With r2SCAN, we obtain for 3C-SiC (space group F-43m) with 1.56% of the Si atoms replaced by V (7.6×10²⁰ cm⁻³) (periodic array of neutral dopants, at the undoped r2SCAN lattice, a competing form, site symmetry -43m) (remark: not checked against measurements) an E_rel vs. the preferred configuration of -42m site symmetry of 0.12 eV, an average V nearest-neighbor distance of 1.963 Å, a distance of V from the ideal lattice position of 0.00 Å and a net magnetic moment per dopant of 1 μB.